1. mullite-type Fe4Bi2O9, S_O (site 3 of 4), 1 in every 18 substituted: PBEsol (remark: not the ground state; doubtful: the cells may be in different spin or electronic states, so their differences needn't come from the stated change) substitutional energy 2.79 eV
2. orthorhombic ZnMg5 (Pmmm), Cd_Zn, 1 in every 12 substituted: PET-OMAD-S (machine-learned potential) substitutional energy -0.03 eV